Calculated properties

compound, symmetry, method, result
GaZnAg2, Imm2, DFT-r2SCAN, stiffness coefficient c11 135 GPa; stiffness coefficient c12 73.7 GPa; stiffness coefficient c13 71.9 GPa; stiffness coefficient c22 162 GPa; stiffness coefficient c23 73.2 GPa; stiffness coefficient c33 136 GPa
PdIr2La4, C2/m, DFT-r2SCAN, stiffness coefficient c44 22.3 GPa; stiffness coefficient c55 14.2 GPa; stiffness coefficient c66 16.2 GPa; stiffness coefficient c15 -4.2 GPa; stiffness coefficient c25 0.0 GPa; stiffness coefficient c35 -3.1 GPa
Ca2Co2Rh3B4, Fmmm, DFT-r2SCAN, stiffness coefficient c44 84.9 GPa; stiffness coefficient c55 101 GPa; stiffness coefficient c66 85.2 GPa
PtMg11Sr, C2/m, DFT-r2SCAN, stiffness coefficient c46 -0.4 GPa
Pd21Ge8, I41/a, DFT-r2SCAN, stiffness coefficient c11 234 GPa; stiffness coefficient c12 111 GPa; stiffness coefficient c13 154 GPa; stiffness coefficient c33 219 GPa; stiffness coefficient c44 42.2 GPa; stiffness coefficient c66 16.5 GPa
C10H4N2S6, P-1, r²SCAN+rVV10, stiffness coefficient c24 0.9 GPa; stiffness coefficient c25 -0.2 GPa; stiffness coefficient c26 -0.2 GPa; stiffness coefficient c34 -13.9 GPa; stiffness coefficient c35 2.0 GPa; stiffness coefficient c36 0.6 GPa
Bi3Sc5, Pnma, DFT-r2SCAN, stiffness coefficient c44 32.7 GPa; stiffness coefficient c55 36.6 GPa; stiffness coefficient c66 38.1 GPa
Au2Mg2Ba, I4/mmm, DFT-r2SCAN, stiffness coefficient c11 69.5 GPa; stiffness coefficient c12 38.6 GPa; stiffness coefficient c13 38.5 GPa; stiffness coefficient c33 65.0 GPa; stiffness coefficient c44 22.7 GPa; stiffness coefficient c66 20.5 GPa
La10Si17, Imm2, DFT-r2SCAN, stiffness coefficient c44 54.5 GPa; stiffness coefficient c55 63.4 GPa; stiffness coefficient c66 63.7 GPa
Ta2Si, I4/mcm, DFT-r2SCAN, stiffness coefficient c11 360 GPa; stiffness coefficient c12 175 GPa; stiffness coefficient c13 157 GPa; stiffness coefficient c33 364 GPa; stiffness coefficient c44 146 GPa; stiffness coefficient c66 141 GPa
Mg2Sr6N, Fm-3m, DFT-r2SCAN, stiffness coefficient c11 28.2 GPa; stiffness coefficient c12 17.8 GPa; stiffness coefficient c44 17.9 GPa
MnRb2Br4, I4/mmm, r²SCAN+U+rVV10, stiffness coefficient c11 40.3 GPa; stiffness coefficient c12 8.7 GPa; stiffness coefficient c13 12.6 GPa; stiffness coefficient c33 40.8 GPa; stiffness coefficient c44 4.4 GPa; stiffness coefficient c66 10.7 GPa
Pt6NiFe2, Fmmm, DFT-r2SCAN, stiffness coefficient c11 329 GPa; stiffness coefficient c12 196 GPa; stiffness coefficient c13 204 GPa; stiffness coefficient c22 320 GPa; stiffness coefficient c23 190 GPa; stiffness coefficient c33 330 GPa
CrIn2F6, P-1, r²SCAN+U, stiffness coefficient c45 5.9 GPa; stiffness coefficient c46 -3.4 GPa; stiffness coefficient c56 -6.5 GPa
α-MnC2O4·2H2O, -, r²SCAN+U+rVV10, stiffness coefficient c44 7.6 GPa; stiffness coefficient c55 9.5 GPa; stiffness coefficient c66 5.8 GPa; stiffness coefficient c15 -0.2 GPa; stiffness coefficient c25 0.6 GPa; stiffness coefficient c35 4.9 GPa
KAlH4P4O14, P-1, r²SCAN+rVV10, stiffness coefficient c44 38.3 GPa; stiffness coefficient c55 45.6 GPa; stiffness coefficient c66 26.4 GPa; stiffness coefficient c14 4.4 GPa; stiffness coefficient c15 -13.6 GPa; stiffness coefficient c16 -7.7 GPa
Cu5YLa4, P4/mmm, DFT-r2SCAN, stiffness coefficient c11 89.6 GPa; stiffness coefficient c12 42.4 GPa; stiffness coefficient c13 44.2 GPa; stiffness coefficient c33 95.0 GPa; stiffness coefficient c44 22.0 GPa; stiffness coefficient c66 25.8 GPa
Os3URb2O12, C2, DFT-r2SCAN, stiffness coefficient c44 52.5 GPa; stiffness coefficient c55 54.5 GPa; stiffness coefficient c66 80.8 GPa; stiffness coefficient c15 -4.9 GPa; stiffness coefficient c25 8.3 GPa; stiffness coefficient c35 1.3 GPa
CaAg4In, F-43m, DFT-r2SCAN, stiffness coefficient c11 102 GPa; stiffness coefficient c12 62.4 GPa; stiffness coefficient c44 33.6 GPa
Ba7B4S13, C2/c, r²SCAN+rVV10, stiffness coefficient c11 71.3 GPa; stiffness coefficient c12 22.0 GPa; stiffness coefficient c13 21.7 GPa; stiffness coefficient c22 64.2 GPa; stiffness coefficient c23 22.4 GPa; stiffness coefficient c33 75.6 GPa
SnSc5Te5, C2/m, r²SCAN+rVV10, stiffness coefficient c46 -0.3 GPa
EuMoO4, I41/a, DFT-r2SCAN, stiffness coefficient c11 144 GPa; stiffness coefficient c12 70.5 GPa; stiffness coefficient c13 46.4 GPa; stiffness coefficient c33 118 GPa; stiffness coefficient c44 38.3 GPa; stiffness coefficient c66 48.9 GPa
CrFeCu2O4, P-3m1, r²SCAN+U, stiffness coefficient c11 242 GPa; stiffness coefficient c12 81.0 GPa; stiffness coefficient c13 123 GPa; stiffness coefficient c33 480 GPa; stiffness coefficient c44 27.6 GPa; stiffness coefficient c14 0.8 GPa
langasite-type Ga2Ba3Ge4O14, -, DFT-r2SCAN, stiffness coefficient c11 175 GPa; stiffness coefficient c12 78.9 GPa; stiffness coefficient c13 78.2 GPa; stiffness coefficient c33 177 GPa; stiffness coefficient c44 62.3 GPa; stiffness coefficient c14 -11.0 GPa